Computed values

* Pd₂NiGe₄ (space group #12): r²SCAN DOS near EF (about ±0.4 eV) 0.387 states/eV per atom
* CBiO₃, neutral C vacancy in a sheet, 40-atom cell: HSE (remark: doubtful) VBM depth below vacuum 5.1 eV
* NiFe, (110) slab, about 9 Å thick ({100} on the underlying cubic axes), with Co for the outermost Fe: GGA-PBEsol work function Φ 4.7 eV
* K2AuBr5 (space group I4mm): r²SCAN hole conductivity effective mass (directional harmonic mean) 0.408 m₀
* ZnSe (space group C222): HSE energy at which optical absorption first reaches 10 per micrometre 3.562 eV, R at 589 nm 25.82 %, refractive index n (λ = 589 nm) 3.061, imaginary refractive index (589 nm) 0.113, refractive index n (λ = 193 nm) 2.287, imaginary refractive index (193 nm) 2.451; vs observed: ZnSe (F-43m): refractive index = 2.43 (below the gap)
* Ba2Pt6SiAs (space group R-3m), (11-20) surface, 13.4 Å film: HISS computed E_gap 0.0 eV
* Ca3NiAl3Si2 (space group P-62m), (10-10) surface, 17.7 Å film: HISS (remark: doubtful: it includes the strain energy of another functional's geometry) specific surface energy 1.2 J m-2
* CaAgBi (space group #36), neutral Ag vacancy, 24-atom cell, from the pure elements: vdW-DF2 (remark: doubtful: it includes the strain energy of another functional's geometry) defect formation enthalpy ΔHf -0.3 eV
* ordered Ta₀.₅Nb₀.₅N (space group #150), N-site As (next to 2 Nb and 3 Ta), 1 in 18: r²SCAN substitutional energy 5.8 eV
* (100)-oriented Sr₃Au₂In₇ surface (space group #12), 5.0 Å film: GGA-PBEsol computed E_gap 0.0 eV
* Ir₄CuNi₃ (space group #42): r²SCAN V/N 13 A^3/atom
* (010)-oriented Y₃Ni₂Si₂ surface (space group #71), 8.1 Å film: DFT-LDA work function Φ 3.4 eV